Computed values

Crystal  Space group  Case  Functional  Surface energy [J/m²]
ZnAl2  Immm  (001) surface, 16.9 Å film  DFT-PBEsol  1.1